Computed values

Formula & Symmetry & Functional & Remark & Mixing enthalpy with respect to R3m LaInTe₂ and R3m AlInTe₂ [meV per atom] \\
\hline
In₃Al₂LaTe₆ & Cm & HSEsol & doubtful: it includes the strain energy of another functional's geometry & 45.52 \\